Compound & Symmetry & System & Functional & Remark & Result \\
\hline
K4OBr2 & I4/mmm & +1% uniaxial strain along [110] & PET-MAD-S 1.6 (machine-learned potential) & - & energy relative to the unstrained cell 0.168 meV/atom; uniaxial stress, positive in tension 0.190 GPa \\
Cu$_{8}$Ga & I4/mmm & -1% uniaxial strain along [001] & PET-OMat-S (machine-learned potential) & - & energy relative to the unstrained cell 0.246 meV/atom; uniaxial stress, positive in tension -0.646 GPa \\
TaV$_{5}$Rh$_{2}$ & P$\bar{4}$m2 & +2% biaxial strain in the (001) plane & r2SCAN meta-GGA & - & energy relative to the unstrained cell 16.14 meV/atom; mean in-plane stress, positive in tension 9.107 GPa \\
ScGe$_{2}$ & Cmcm & -2.4% biaxial strain in the (001) plane, other dimensions held & PET-OMAD-S (machine-learned potential) & - & energy relative to the unstrained cell 12.43 meV/atom; mean in-plane stress, positive in tension -4.987 GPa \\
In$_{3}$GaAs$_{4}$ & Amm2 & +3% biaxial strain in the (001) plane & HSE06 hybrid DFT & - & energy relative to the unstrained cell 18.33 meV/atom; mean in-plane stress, positive in tension 2.895 GPa \\
BiOF & R$\bar{3}$m & +4.5% shear strain between [1-100] and [0001] & rVV10 & - & energy relative to the unstrained cell 3.649 meV/atom; shear stress 1.636 GPa \\
alpha-Ga$_{2}$O$_{3}$ & R$\bar{3}$c & -2.4% biaxial strain in the (10-10) plane & DFT (PBEsol) & - & energy relative to the unstrained cell 13.57 meV/atom; mean in-plane stress, positive in tension -9.171 GPa \\
SrLaAgSe$_{3}$ & C2/m & +1.5% biaxial strain in the (010) plane & r2SCAN meta-GGA & - & energy relative to the unstrained cell 3.190 meV/atom; mean in-plane stress, positive in tension 1.242 GPa \\
W$_{5}$Mo$_{7}$ & P2/m & +2% biaxial strain in the (001) plane & EAM (force field) & - & energy relative to the unstrained cell 19.10 meV/atom; mean in-plane stress, positive in tension 9.481 GPa \\
C$_{4}$F$_{6}$ & R$\bar{3}$m & +3% biaxial strain in the (0001) plane & SevenNet-l3i5+D3(BJ) (machine-learned potential) & - & energy relative to the unstrained cell 1.737 meV/atom; mean in-plane stress, positive in tension 0.647 GPa \\
La$_{4}$N$_{2}$O$_{3}$ & C2/m & +1.6% biaxial strain in the (001) plane & SevenNet-l3i5 (machine-learned potential) & - & energy relative to the unstrained cell 4.040 meV/atom; mean in-plane stress, positive in tension 2.037 GPa \\
HfZrSeO$_{5}$ & Pm & -1.5% uniaxial strain along [010] & rev-vdW-DF2 & - & energy relative to the unstrained cell 2.712 meV/atom; uniaxial stress, positive in tension -4.215 GPa \\
Ga4AlAs2Sb3 & Imm2 & +1% biaxial strain in the (100) plane & PET-OMAD-S (machine-learned potential) & - & energy relative to the unstrained cell 1.741 meV/atom; mean in-plane stress, positive in tension 1.081 GPa \\
Ge6TeSe3S2 & P1 & -2% biaxial strain in the (001) plane & DFT (PBEsol) & - & energy relative to the unstrained cell 7.284 meV/atom; mean in-plane stress, positive in tension -2.646 GPa \\
Ag$_{4}$Mg$_{5}$Tl & P4/mmm & +3% biaxial strain in the (001) plane & r2SCAN meta-GGA & doubtful & energy relative to the unstrained cell 8.491 meV/atom \\
VS & Pnma & -2.4% biaxial strain in the (010) plane & r2SCAN meta-GGA & doubtful & energy relative to the unstrained cell 15.86 meV/atom \\
Tl$_{2}$Cu$_{2}$ZrSe$_{4}$ & C2/m & -1% biaxial strain in the (001) plane & r2SCAN meta-GGA & - & energy relative to the unstrained cell 1.448 meV/atom; mean in-plane stress, positive in tension -0.880 GPa \\
B11 TiAg & P4/nmm & +1.6% uniaxial strain along [110] & EAM (force field) & - & energy relative to the unstrained cell 0.592 meV/atom; uniaxial stress, positive in tension 0.665 GPa \\
Co8P8Te5Se3 & P1 & -3% biaxial strain in the (001) plane, other dimensions held & PET-OMAD-S (machine-learned potential) & - & energy relative to the unstrained cell 33.95 meV/atom; mean in-plane stress, positive in tension -12.49 GPa \\
LiLuCl$_{4}$ & I4$_{1}$/a & +1.2% biaxial strain in the (100) plane & r2SCAN meta-GGA & - & energy relative to the unstrained cell 1.562 meV/atom; mean in-plane stress, positive in tension 0.782 GPa \\
zircon-type ScVO$_{4}$ & I4$_{1}$/amd & +1.5% biaxial strain in the (110) plane & r2SCAN meta-GGA & - & energy relative to the unstrained cell 3.362 meV/atom; mean in-plane stress, positive in tension 3.206 GPa \\
Pb$_{3}$GeO$_{8}$ & P2 & -1.5% biaxial strain in the (001) plane & PET-OMat-S (machine-learned potential) & - & energy relative to the unstrained cell 3.618 meV/atom; mean in-plane stress, positive in tension -3.003 GPa \\
CaV$_{2}$O$_{6}$ & C2/m & +2.4% biaxial strain in the (001) plane & r2SCAN meta-GGA & - & energy relative to the unstrained cell 4.153 meV/atom; mean in-plane stress, positive in tension 2.072 GPa \\
BaCrS2 & P4/nmm & +3% biaxial strain in the (001) plane & DFT (PBEsol) & - & energy relative to the unstrained cell 18.65 meV/atom; mean in-plane stress, positive in tension 4.139 GPa \\
PtN$_{2}$O$_{2}$ & R$\bar{3}$m & +1.2% uniaxial strain along [1-100] & MACE-MPA-0+D3(BJ) (machine-learned potential) & doubtful: it relaxed to a cell whose proportions differ from the given one's by over 8% & energy relative to the unstrained cell 1.098 meV/atom; uniaxial stress, positive in tension 1.997 GPa \\
Hg$_{3}$Zn$_{3}$SSe$_{5}$ & P3m1 & +3.6% biaxial strain in the (0001) plane, other dimensions held & GAM & - & energy relative to the unstrained cell 17.81 meV/atom; mean in-plane stress, positive in tension 2.760 GPa \\
D022 NbNi$_{3}$ & - & +1.5% biaxial strain in the (001) plane, other dimensions held & PET-MAD-S 1.6 (machine-learned potential) & - & energy relative to the unstrained cell 7.779 meV/atom; mean in-plane stress, positive in tension 6.700 GPa \\
Rh$_{2}$CoPtAl$_{4}$ & R$\bar{3}$m & +2% biaxial strain in the (0001) plane, other dimensions held & r2SCAN meta-GGA & doubtful & energy relative to the unstrained cell 14.81 meV/atom; mean in-plane stress, positive in tension 8.539 GPa \\
Ga$_{4}$SbBi$_{3}$ & R3m & +3.38% shear strain between [1-100] and [0001] & PET-OMat-S (machine-learned potential) & - & energy relative to the unstrained cell 2.092 meV/atom; shear stress 0.617 GPa \\
Ca$_{4}$Sb$_{2}$S & I$\bar{4}$2d & +1% biaxial strain in the (001) plane, other dimensions held & DFT (PBEsol) & - & energy relative to the unstrained cell 1.714 meV/atom; mean in-plane stress, positive in tension 1.068 GPa \\
C$_{2}$H$_{8}$FN$_{4}$O$_{4}$P & Cc & -0.5% uniaxial strain along [001] & rVV10 & - & energy relative to the unstrained cell 0.003 meV/atom; uniaxial stress, positive in tension -0.108 GPa \\
La4PdO7 & C2/m & -3% uniaxial strain along [100] & MACE-MPA-0+D3(BJ) (machine-learned potential) & - & energy relative to the unstrained cell 6.467 meV/atom; uniaxial stress, positive in tension -4.466 GPa \\